First-principles data

Formula  Space group  System  Functional  Remark  Result  experimental value
Pb7S3SeTe3  Cm, No. 8  gold atom occupying a lead lattice site (Au_Pb) (site 4 of 7), 1 in every 21 substituted  N12  doubtful: it includes the strain energy of another functional's geometry  ΔE_sub 2.02 eV  -
Ta3Al2C  P4132  In substituting for Al, 1 in 8  hybrid DFT (HSE06)  doubtful: it includes the strain energy of another functional's geometry  ΔE_sub 1.13 eV  -
intermetallic ZrPtGa  P63/mmc, No. 194  neutral zirconium antisite on the platinum site (Zr_Pt), calculated in a cell of 36 atoms  DFT (r2SCAN)  -  DOS within ~0.4 eV of EF 0.552 states/eV per atom  -
(010) CoPTe surface  Pca21, No. 29  17.4 Å thick film  GW (G₀W₀@PBE)  -  calculated bandgap 0.79 eV  -
LiLa2FeO6 (lithium lanthanum iron oxide)  R-3, No. 148  titanium atom occupying a lithium lattice site (Ti_Li), 1 in every 4 substituted  hybrid DFT (HSE06)  not the ground state  calculated widest band gap in the vicinity of the Fermi level 2.163 eV; calculated energy gap between occupied and unoccupied states 2.163 eV; total spin moment ms of the cell 15 μB; highest spin magnetic moment among all atomic sites 3.393 μB  -
(100) KHBr2 surface  I4/mcm, No. 140  10.9 Å thick film  DFT (LDA)  doubtful: it includes the strain energy of another functional's geometry  specific surface energy 0.19 J/m^2  -
intermetallic HfZrIrGa3  R3m, No. 160  -  PET-OMat-S (machine-learned potential)  -  cell volume per atom 17.0 Å³ per atom  -
LaAu2ZnGa2  P-3m1  (11-20) surface, 6.6 Å film  r2SCAN+D3(BJ)-ATM  -  DOS within ~0.2 eV of EF 0.659 states/eV per atom  -
barium hexafluorostannate (BaSnF6)  Fm-3m, No. 225  neutral missing fluorine atom (v_F), calculated in a cell of 32 atoms  HSE06+SOC  -  calculated widest band gap in the vicinity of the Fermi level 3.836 eV; calculated energy gap between occupied and unoccupied states 1.944 eV; total spin moment ms of the cell 1 μB; highest spin magnetic moment among all atomic sites 0.408 μB; maximum absolute m_orb over all atomic sites 0.003 μB  -
(110) intermetallic Pt5Cu surface  C2/m, No. 12  8.0 Å thick film  MEAM (force field)  -  specific surface energy 2.05 J/m^2  -
theta-aluminum oxide  -  -  PBEsol+D3  doubtful: it includes the strain energy of another functional's geometry  E_form -3.08 eV atom⁻¹  Al2O3 (α, R-3c): formation enthalpy = -1669.8 kJ/mol (298 K)
(110) intermetallic Y2IrNi surface  Fm-3m, No. 225  4.8 Å thick film  DFT-PBEsol  -  specific surface energy 1.19 J/m^2  -
La5Ag2Sb  I4/mcm  -  DFT-PBEsol  -  DOS within ~0.4 eV of EF 1.314 states/eV per atom  -
Bi2CN17  P1, No. 1  intermediate pair configuration  r2SCAN+D4  -  total spin moment ms of the cell 2 μB; highest spin magnetic moment among all atomic sites 0.393 μB  -
K2Na2HgAs2  R-3m  (11-20) surface, 10.6 Å film  BLYP  -  IP 2.38 eV  -
ordered W0.5Mo0.5Te2  P-6m2, No. 187  bromine atom occupying a tellurium lattice site (Br_Te) (next to 3 Mo), 1 in every 16 substituted  r2SCAN+rVV10  -  calculated energy gap between occupied and unoccupied states 0.000 eV  -